Simulation summary

[DFT-r2SCAN] Sc2CuInO5 in P3m1, at 6 GPa: calculated band gap = 0.00 eV
[DFT-HSE06] IrSbP in P2₁/c: calculated band gap = 1.51 eV
[LC-ωPBE] MgSnSeTe in P6₃mc, on the lattice of CdSnSeTe: calculated band gap = 5.19 eV
[DFT-HSE06] famatinite Cu₃SbS₄ in I4̄2m, +1.6% uniaxial strain along [110] (remark: doubtful): calculated band gap = 0.41 eV [expt.: unstrained Cu3SbS4 (famatinite, I-42m): band gap 0.74 eV (298 K)]
[DFT-HSE06] Al₂W₂O₇ in C2/m, at 5 GPa (remark: doubtful: it relaxed to a cell whose proportions differ from the given one's by over 8%): calculated band gap = 0.47 eV
[r²SCAN+SOC] CBr₃F₃Si in C2/m: calculated band gap = 5.23 eV
[BLYP] Mg₂Hg₃Zn₂Se₇ in R3m: calculated band gap = 0.16 eV
[PBEsol+SOC] TiAl3-type VPt₃: calculated band gap = 0.00 eV